{"formula": "In2Ga2SSe3", "sg": "P3m1", "case": "+3% biaxial strain in the (0001) plane", "xc": "PBE+D3(BJ)", "out-of-plane strain ε_⊥ for the (0001) orientation [%]": -1.872}
{"formula": "1T-SnSe2", "sg": "P-3m1", "case": "+1% biaxial strain in the (0001) plane", "xc": "PBE+D3(BJ)", "out-of-plane strain ε_⊥ for the (0001) orientation [%]": -1.196}
{"formula": "LaYAl2O6", "sg": "R32, rhombohedral", "case": "+0.8% biaxial strain in the (0001) plane", "xc": "GGA-PBEsol", "out-of-plane strain ε_⊥ for the (0001) orientation [%]": -0.395}
{"formula": "ordered Sc0.5In0.5N", "sg": "R-3m, rhombohedral", "case": "+2% biaxial strain in the (0001) plane", "xc": "GGA-PBEsol", "out-of-plane strain ε_⊥ for the (0001) orientation [%]": -1.059}
{"formula": "In3Al3N4As2", "sg": "P3m1, trigonal", "case": "-1.5% biaxial strain in the (0001) plane", "xc": "r²SCAN", "out-of-plane strain ε_⊥ for the (0001) orientation [%]": 1.033}
{"formula": "NbMoTe4", "sg": "P-6m2", "case": "+3.6% biaxial strain in the (0001) plane", "xc": "rev-vdW-DF2", "out-of-plane strain ε_⊥ for the (0001) orientation [%]": -1.753}
{"formula": "Mg5Hg3S4Se4", "sg": "R3m, rhombohedral", "case": "+1.5% biaxial strain in the (0001) plane", "xc": "GGA-PBE", "out-of-plane strain ε_⊥ for the (0001) orientation [%]": -1.171}
{"formula": "Zr2CN", "sg": "R-3m", "case": "+0.5% biaxial strain in the (0001) plane", "xc": "GGA-PBEsol", "out-of-plane strain ε_⊥ for the (0001) orientation [%]": -0.320}
{"formula": "TaCo3", "sg": "R-3m, rhombohedral", "case": "+2.4% biaxial strain in the (0001) plane", "xc": "GGA-PBEsol", "out-of-plane strain ε_⊥ for the (0001) orientation [%]": -1.528}
{"formula": "HfCo6Ge6", "sg": "P6/mmm, hexagonal", "case": "+2.4% biaxial strain in the (0001) plane", "xc": "GGA-PBEsol", "out-of-plane strain ε_⊥ for the (0001) orientation [%]": -1.274}
{"formula": "HfZr2TaN4", "sg": "P3m1", "case": "-1% biaxial strain in the (0001) plane", "xc": "GGA-PBE", "out-of-plane strain ε_⊥ for the (0001) orientation [%]": 0.568}
{"formula": "FePt2Ni4", "sg": "R-3m, rhombohedral", "case": "-1.6% biaxial strain in the (0001) plane", "xc": "GGA-PBE", "out-of-plane strain ε_⊥ for the (0001) orientation [%]": 1.137}
{"formula": "anti-CdI2-type Ti2O", "case": "+1.5% biaxial strain in the (0001) plane", "xc": "GGA-PBEsol", "out-of-plane strain ε_⊥ for the (0001) orientation [%]": -1.050}
{"formula": "hcp Cu", "case": "+2% biaxial strain in the (0001) plane", "xc": "GGA-PBEsol", "out-of-plane strain ε_⊥ for the (0001) orientation [%]": -1.516}
{"formula": "SiGe", "sg": "R-3m", "case": "+1% biaxial strain in the (0001) plane", "xc": "GGA-PBE", "out-of-plane strain ε_⊥ for the (0001) orientation [%]": -0.364}
{"formula": "In4PAsSb2", "sg": "R3m, rhombohedral", "case": "-0.5% biaxial strain in the (0001) plane", "xc": "GGA-PBE", "out-of-plane strain ε_⊥ for the (0001) orientation [%]": 0.283}
{"formula": "GeSb2Te4", "sg": "R3m, rhombohedral", "case": "+1.5% biaxial strain in the (0001) plane", "xc": "rev-vdW-DF2", "out-of-plane strain ε_⊥ for the (0001) orientation [%]": -1.569}
{"formula": "VSSe", "sg": "P-6m2, hexagonal", "case": "-2% biaxial strain in the (0001) plane", "xc": "PBE+D3(BJ)", "out-of-plane strain ε_⊥ for the (0001) orientation [%]": 1.159}
{"formula": "ZrTa3Nb4N8", "sg": "P3m1, trigonal", "case": "+1% biaxial strain in the (0001) plane", "xc": "r²SCAN", "out-of-plane strain ε_⊥ for the (0001) orientation [%]": -0.492}
{"formula": "4H-GeC", "sg": "P63mc, hexagonal", "case": "-2% biaxial strain in the (0001) plane", "xc": "r²SCAN", "out-of-plane strain ε_⊥ for the (0001) orientation [%]": 0.429}
{"formula": "SnSi5Ge6", "sg": "P3m1, trigonal", "case": "+3% biaxial strain in the (0001) plane", "xc": "GGA-PBEsol", "out-of-plane strain ε_⊥ for the (0001) orientation [%]": -0.921}
{"formula": "ordered Si0.75Ge0.25O2", "sg": "R-3, rhombohedral", "case": "-1.5% biaxial strain in the (0001) plane", "xc": "GGA-PBEsol", "out-of-plane strain ε_⊥ for the (0001) orientation [%]": 1.115}
{"formula": "LaPrZn6Si4", "sg": "P6/mmm, hexagonal", "case": "+1.2% biaxial strain in the (0001) plane", "xc": "GGA-PBEsol", "out-of-plane strain ε_⊥ for the (0001) orientation [%]": -1.025}
{"formula": "ordered InP0.5Sb0.5", "sg": "R-3m, rhombohedral", "case": "+1% biaxial strain in the (0001) plane", "xc": "GGA-PBEsol", "out-of-plane strain ε_⊥ for the (0001) orientation [%]": -1.047}
{"formula": "ordered Ge1.5Si1.5N4", "sg": "R3, rhombohedral", "case": "-3% biaxial strain in the (0001) plane", "xc": "GGA-PBEsol", "out-of-plane strain ε_⊥ for the (0001) orientation [%]": 1.612}
{"formula": "GeBi2Sb2Te7", "sg": "P-3m1, trigonal", "case": "+2% biaxial strain in the (0001) plane", "xc": "rev-vdW-DF2", "out-of-plane strain ε_⊥ for the (0001) orientation [%]": -2.178}
{"formula": "Hf2TiS6", "sg": "P-3m1", "case": "-0.8% biaxial strain in the (0001) plane", "xc": "PBE+D3(BJ)", "out-of-plane strain ε_⊥ for the (0001) orientation [%]": 0.287}
{"formula": "Cd3Se2Te", "sg": "P3m1", "case": "+1% biaxial strain in the (0001) plane", "xc": "r²SCAN", "out-of-plane strain ε_⊥ for the (0001) orientation [%]": -0.854}
{"formula": "BeZnO2", "sg": "P3m1, trigonal", "case": "-1.5% biaxial strain in the (0001) plane", "xc": "GGA-PBE", "out-of-plane strain ε_⊥ for the (0001) orientation [%]": 0.760}
{"formula": "SrTiO3", "sg": "P63/mmc", "case": "+3.6% biaxial strain in the (0001) plane", "xc": "GGA-PBE", "out-of-plane strain ε_⊥ for the (0001) orientation [%]": -1.921}
{"formula": "ordered Zn0.5Cd0.5Te", "sg": "R3m, rhombohedral", "case": "+0.75% biaxial strain in the (0001) plane", "xc": "GGA-PBE", "out-of-plane strain ε_⊥ for the (0001) orientation [%]": -0.489}
{"formula": "Hf2Ru2AsP", "sg": "P-6, hexagonal", "case": "+2% biaxial strain in the (0001) plane", "xc": "DFT-LDA", "out-of-plane strain ε_⊥ for the (0001) orientation [%]": -2.006}